Formula, System, Method, A_iso(¹³C) [MHz], Anisotropic ¹³C HFC A_aniso (A∥ = A_iso + 2A_aniso) [MHz], Voronoi spin population of the atom [electrons]
cubic diamond (carbon), "substitutional gold (Au_C), charge +2, spin 1/2, about C3v symmetry, nucleus: C with 4 C at 1.53 to 1.57 Å, 2.56 Å from the atom with the most spin, mean of 6 alike", DD-PBE0 on HSE06 geometries, 4.90, 1.24, 0.008